DFT results

Nb(CH3)3Cl2* on Si-terminated NbSi2(10-12) precovered by N(CH3)2* at 3.3 nm⁻², 1.53 nm² cell by rev-vdW-DF2 (remark: the layer rearranges into a higher form than its reference, and a lower one may exist; the search may have missed a lower arrangement of the layer) -> longest Nb-C bond length in the adsorbate 2.67 Å, d(C–H) in the adsorbate 1.15 Å, longest Nb-Cl bond length in the adsorbate 2.54 Å